## amorphous SiO2 with 4.1 OH groups/nm², N atom (in a molecule with no bond to the surface; bonded to H, N and C) of intact adsorbed benzotriazole, surface concentration Γ = 0.69 nm⁻²
HSE06 ΔSCF on r2SCAN+rVV10 geometries results
remark: its lab check passed, but had no case like this; one small patch, and a learned potential made the glass; the surface is metastable, as it has a lower form
N 1s binding energy (referenced to the vacuum level of the adsorbate-free surface, calibrated to one measured line): 407.06 eV

## β-Si3N4(0001) termination carrying 6.0 NH2 + 6.0 NH per nm², surface N atom (bonded to 2 H, and to C of the adsorbate; accepting an H bond from N; 0.7 Å above the adsorbate-free surface's top heavy atom) beside reacted W(CO)6 (turned into C6H2NO6W (with NH2 from the slab, on Si)), surface concentration Γ = 0.67 nm⁻²
PBEsol ΔSCF on r2SCAN+rVV10 geometries results
remark: its lab check passed, but had no case like this; other products may be lower
N 1s binding energy (referenced to the vacuum level of the adsorbate-free surface, calibrated to one measured line): 403.65 eV
binding energy offset of the nitrogen 1s photoemission peak from the substrate's own peak: 3.10 eV